Computed values

At the transition-state theory on optB88-vdW//r2SCAN+rVV10 (no better than guessing on published processes) level, the initial uptake of HfCl4 after the inhibitor C6H6 (100 Pa; a layer with a one-molecule gap in each cell wherever it stays) on pristine Ru(0001) compared to a-HfO2 with a surface OH density of 6.7 per nm² (at 10 Pa precursor) (remark: r2SCAN+rVV10 missed its lab check on sticking probabilities; first steps on ideal surfaces, not a film's selectivity; one patch of a glass that a learned potential made; this approach missed its lab check on selectivity; uptake on HfO2 may be too high; uptake on Ru(0001) may be too high) shows a log10 of the uptake rate on Ru(0001) over that on HfO2 (150 °C) of 0.0.